DFT results

C₈H₂₀Br₂N₂ (P2₁/c); r2SCAN+rVV10; elastic constant (C11): 28.3 GPa; elastic constant (C12): 10.7 GPa; elastic constant (C13): 15.4 GPa; elastic constant (C22): 35.4 GPa; elastic constant (C23): 9.6 GPa; elastic constant (C33): 25.9 GPa